Calculated properties

| Formula | Case | Method | Principal ¹³C hyperfine value (smallest in size) [MHz] | Principal ¹³C hyperfine value (middle in size) [MHz] | Principal ¹³C hyperfine value (largest in size) [MHz] | Core-polarization part of the isotropic ¹³C hyperfine coupling [MHz] |
|---|---|---|---|---|---|---|
| diamond (C) | pair made of a N substitutional and a Be substitutional, charge 0, spin 1/2, about Cs symmetry, nucleus: C with 3 C at 1.49 to 1.51 Å and 1 Be at 1.77 Å, with the most spin | HSE | 43.4 | 44.0 | 178 | -50.7 |